1. amorphous In-Zn oxide (In:Zn = 5:1), In atom (bonded to 5 O at 2.09 to 2.20 Å), defect-free, quenched sample 5: LAK on r2SCAN geometries (remark: such values missed their lab check, which had only other elements; a learned potential made the glass) quadrupole coupling C_Q of ¹¹⁵In 100 MHz
2. gas-phase oxidative addition MoHCp(CO)2 + CH3OH → MoH2(CH3O)Cp(CO)2: ωB97X-D3(BJ) activation entropy at 298 K and 1 bar (from separated reactants, singlet path) -172.3 J/(mol K), zero-point contribution to the activation enthalpy (from separated reactants, singlet path) -6.1 kJ/mol